Calculated properties

With r²SCAN, we obtain for tetragonal Pd5AgSe (P4/mmm) a formation energy of -0.14 eV/atom.
Calculations on SrBiO(BO3) (P21/c) with r²SCAN yield a formation energy of -2.41 eV/atom.